First-principles data

When one Pb atom on free-standing monolayer 1H-MoTe2 with one Te vacancy in the upper face (where it lands from below) is calculated with r²SCAN+rVV10, the net Bader charge of Pb is 0.46 e, the Hirshfeld spin moment of Pb is 0.71 μ_B, the total magnetization is 0.0 μ_B and the shortest Pb–Te distance d_min is 2.99 Å.